formula & system & theory & remark & result \\
\hline
Al substituting for Si at the coincidence interface of tetragonal MoSi2(110) with Ti-terminated TiN(111) & one solute atom per 0.71 nm², matched at 4:9 surface cells, rotated by 0.1°, TiN strained by 0.9% and 0.6% & r²SCAN & this method missed its lab check; an idealized interface, with no sites tried inside the TiN; the conductor would break within itself first & Rice-Wang change in cleavage work per impurity atom (negative when embrittling), impurity left on the MoSi$_{2}$ side of the cleaved interface -0.31 eV; solute-induced change in the work of separation per unit area, with the solute left on the MoSi$_{2}$ fracture surface -0.07 J/m² \\
amorphous Hf2Si2O5N2 & reaction Si-O + H2O → Si-OH + H-O of one molecule with one Si-O bond, at one 1.59 Å bond picked as typical, with the attacked Si bonded to 4 O, and the leaving O to 1 Si and 1 Hf at an angle of 129° to the bond & r2SCAN+rVV10 & this method missed its lab check on reaction energies; a learned potential made the glass; other bonds change too; the search is unsure in glasses with a metal; the attacked bond doesn't fully break & reaction Gibbs energy at 25 °C and 1 bar partial pressure of each gas 0.70 eV; reaction Gibbs energy at 400 °C and 1 bar partial pressure of each gas 1.37 eV; reaction Gibbs energy at 900 °C and 1 bar partial pressure of each gas 2.24 eV \\